Task: estimate the r²SCAN+U result for NiNaIO6 [P312, trigonal].
Answer: theoretical smallest direct band-gap energy Eg,dir 2.07 eV

Q: What does DFT (r2SCAN) give for Fe10V2Dy (1 3 0) [Immm, orthorhombic]?
A: The surface formation energy is 2.32 J/m².

Q: What does the Boltzmann equation for a metal (r²SCAN, scaled by Ziman's formula, with PBEsol's spin-orbit correction) give for MoHf4N4 [I4/m, tetragonal]?
A: The electrical resistivity due to phonon scattering at 77 K in the Ziman approximation, using r2SCAN with any correction for spin-orbit interaction is 5.12 μΩ cm.

Task: estimate the DFT (r2SCAN) result for the (011) surface of HfAsTe [Immm].
Answer: surface formation energy 0.33 J/m²

Task: estimate the r²SCAN with independent particles and HSE06's gap, where absorption reaches 1 per μm result for La2Zr2O5Se2 [I4/mmm] (remark: 0.48 eV above the gap).
Answer: absorption onset (α = 1 μm⁻¹) 3.25 eV

Q: What does r²SCAN+rVV10 give for BeZnSe2 [I-42d, tetragonal]?
A: The bulk modulus K is 74 GPa.

Q: What does DFT (r2SCAN) give for MoTaB2 [Amm2, orthorhombic]?
A: The D_calc is 11.53 g cm⁻³, the E_compound − E_competing phases is -5 meV/atom, the cohesive energy is 7.20 eV atom⁻¹ and the DOS at the Fermi level is 0.37 per eV per atom.

Q: What does Boltzmann equation in r²SCAN give for MoAl2O6 [P42/mnm, tetragonal]?
A: The proportion of κL due to wave-like phonon tunnelling at 300 K (Boltzmann equation, r2SCAN) is 6.84 %, the lattice thermal conductivity anisotropy ratio κ_max/κ_min at 300 K (BTE, r2SCAN) is 1.23, the κ_lat along the lowest-conductivity axis (T = 300 K, BTE, r²SCAN) is 9.76 W m⁻¹ K⁻¹, the mean relative phonon linewidth at 300 K (BTE, r2SCAN) is 2.13 % and the average κL at 300 K (BTE, r2SCAN) is 11.28 W m⁻¹ K⁻¹.